orthorhombic MgYB4 [Pbam, orthorhombic]; r2SCAN; formation energy: -0.47 eV per atom
orthorhombic Bi4PtRhBa2 [Amm2, orthorhombic]; r2SCAN+rVV10; formation energy: -0.72 eV per atom
monoclinic ZnAu2AgMg [P2_1/m, monoclinic]; r2SCAN; formation energy: -0.30 eV per atom
orthorhombic AlZn2Ag [Pmm2, orthorhombic]; r2SCAN; formation energy: 0.01 eV per atom
tetragonal Ir9CoW2 [P4/mmm, tetragonal]; r2SCAN; formation energy: -0.24 eV per atom
orthorhombic CuYSrTe3 [Cmcm, orthorhombic]; r2SCAN+rVV10; formation energy: -1.42 eV per atom
orthorhombic NpPO4F [Pnma, orthorhombic]; r2SCAN+U; formation energy: -3.20 eV per atom
monoclinic Sn2LiSbTe4 [P2/m, monoclinic]; r2SCAN+rVV10; formation energy: -0.38 eV per atom
orthorhombic AlMgSr [Imma, orthorhombic]; r2SCAN; formation energy: -0.17 eV per atom
monoclinic Mn5Co2Sr9O21 [C2/c, monoclinic]; r2SCAN+U; formation energy: -2.56 eV per atom
TiNiB3 [Cmcm]; r2SCAN; formation energy: -0.72 eV per atom
Fr3WF7 [P4/mbm]; r2SCAN+U; formation energy: -2.92 eV per atom